Within r²SCAN, interstitial B at the coincidence interface of B20 CoSi(001) with N-terminated TiN(111) (areal solute density 1/1.15 nm⁻², commensurate 6:15 surface cells, θ = 0°, ε(TiN) = 1.5%, -2.4%) (remark: not checked against measurements; an idealized interface, with no sites tried inside the TiN; r2SCAN probably overstates its magnetism; may not be fully relaxed; the host has moments that may be an artifact; the interface was relaxed in a higher electronic state) is found to have a free-surface segregation energy from an interstitial site in bulk CoSi (negative if bound), solute on the TiN fracture surface of -4.72 eV.